Calculated properties

Cr₂Cu₅Ga₃ (space group C2/m, #12) was studied in r²SCAN, where its magnetic moment equals 0.0 μB/atom.
Within r²SCAN, W₆B (space group Fmmm, #69) is found to have a magnetic moment of 0.0 μB/atom.
Within r²SCAN, CrThS₃ (space group Pnma, #62) is found to have a magnetic moment of 0.0 μB/atom.
AuScGeO₅ (space group P2₁2₁2₁, #19) was studied in r²SCAN, where its magnetic moment equals 0.0 μB/atom.
Within r²SCAN, Cu₅NbO₄ (space group Immm, #71) is found to have a magnetic moment of 0.0 μB/atom.
Within r2SCAN+rVV10, Rh₃SbTe₅ (space group P6₃/mmc, #194) is found to have a magnetic moment of 0.0 μB/atom.
Within r²SCAN, Sc2AlN3 (space group P3m1) (remark: the magnetic order is undecided) is found to have a magnetic moment of 0.0 μB/atom.
Within r²SCAN, Zr2Mn3Be14 (space group R-3m) is found to have a magnetic moment of 0.0 μB/atom.
BaMn₂BiAs (space group I4mm, #107) was studied in r²SCAN, where its magnetic moment equals 0.0 μB/atom.
Within r²SCAN, Sc₃Ge (space group I4̄, #82) is found to have a magnetic moment of 0.7 μB/atom.
Within r²SCAN, VMn3Pd2 (space group Cmmm) is found to have a magnetic moment of 1.6 μB/atom.
Within r2SCAN+rVV10, Ga3SbAs2 (space group Imm2) is found to have a magnetic moment of 0.0 μB/atom.